DFT results

Task: estimate the transition-state theory on RPBE result for a single B adatom on the Co(0001) surface (remark: the same calculation in r2SCAN+rVV10 missed its lab check on barriers; only a scale, as the barrier is under 3 kT).
Answer: jump rate per path along the easiest diffusion direction at 250 °C 4.6e+11 s⁻¹ and jump rate per path along the easiest diffusion direction at 400 °C 8.8e+11 s⁻¹

Task: estimate the transition-state theory on PBEsol result for a single Cu adatom on the W(110) surface alloy with 25 at.% Mn in the outermost layer (remark: not checked against measurements; a lower route may have been missed; the added element's arrangement is assumed).
Answer: jump rate per path along the easiest diffusion direction at 25 °C 75000 s⁻¹, jump rate per path along the easiest diffusion direction at 100 °C 2.3e+06 s⁻¹, jump rate per path along the easiest diffusion direction at 250 °C 1.1e+08 s⁻¹ and jump rate per path along the easiest diffusion direction at 400 °C 1e+09 s⁻¹

Task: estimate the transition-state theory on RPBE with r²SCAN+rVV10's prefactor result for a single Cu adatom on Cu(100) with a quarter monolayer of N (remark: not checked against measurements; the added element's arrangement is assumed).
Answer: jump rate per path along the easiest diffusion direction at 25 °C 8.8 s⁻¹, jump rate per path along the easiest diffusion direction at 100 °C 2000 s⁻¹, jump rate per path along the easiest diffusion direction at 250 °C 930000 s⁻¹ and jump rate per path along the easiest diffusion direction at 400 °C 2.9e+07 s⁻¹

Task: estimate the transition-state theory on PBEsol with r²SCAN+rVV10's prefactor result for a single F adatom on the Ru(0001) surface (remark: the same calculation in r2SCAN+rVV10 missed its lab check on barriers; only a scale, as the barrier is under 3 kT).
Answer: jump rate per path along the easiest diffusion direction at 250 °C 3.9e+11 s⁻¹ and jump rate per path along the easiest diffusion direction at 400 °C 6.2e+11 s⁻¹

Q: What does transition-state theory on PBEsol with r²SCAN+rVV10's prefactor give for a single Mo adatom on the Ta(110) surface alloy with 25 at.% Zn in the outermost layer (remark: not checked against measurements; the added element's arrangement is assumed)?
A: The jump rate per path along the easiest diffusion direction at 25 °C is 4.1e-09 s⁻¹, the jump rate per path along the easiest diffusion direction at 100 °C is 7.5e-05 s⁻¹, the jump rate per path along the easiest diffusion direction at 250 °C is 5.5 s⁻¹ and the jump rate per path along the easiest diffusion direction at 400 °C is 2700 s⁻¹.

Task: estimate the transition-state theory on r²SCAN+rVV10 result for a single Cu adatom on Mo(110) with Au in a quarter of its top layer (remark: not checked against measurements; the added element's arrangement is assumed).
Answer: jump rate per path along the easiest diffusion direction at 25 °C 570 s⁻¹, jump rate per path along the easiest diffusion direction at 100 °C 48000 s⁻¹, jump rate per path along the easiest diffusion direction at 250 °C 7.5e+06 s⁻¹ and jump rate per path along the easiest diffusion direction at 400 °C 1.2e+08 s⁻¹

Task: estimate the transition-state theory on r²SCAN+rVV10 result for a single Ir adatom on a pseudomorphic Cu bilayer on Ir(111) (remark: not checked against measurements; the adatom is metastable, as it's lower once it enters or rearranges the surface; it's partly embedded in the top layer; the program warned about an electronic state; the added element's arrangement is assumed; the prefactor is assumed, and may be tenfold off).
Answer: jump rate per path along the easiest diffusion direction at 25 °C 54000 s⁻¹, jump rate per path along the easiest diffusion direction at 100 °C 2.8e+06 s⁻¹, jump rate per path along the easiest diffusion direction at 250 °C 2.8e+08 s⁻¹ and jump rate per path along the easiest diffusion direction at 400 °C 3.8e+09 s⁻¹